{"formula": "Al7N8Sc", "sg": "Cm, #8", "case": "Mn_Sc, atomically ordered alloy", "xc": "DD-RSH-CAM", "nearest-neighbour Mn–N distance, charge state +3 [angstrom]": 1.87, "Δr(Mn) from the lattice site, q = +3 [angstrom]": 0.02, "nearest-neighbour Mn–N distance, charge state +2 [angstrom]": 1.87, "Δr(Mn) from the lattice site, q = +2 [angstrom]": 0.03, "nearest-neighbour Mn–N distance, charge state +1 [angstrom]": 1.90, "Δr(Mn) from the lattice site, q = +1 [angstrom]": 0.02}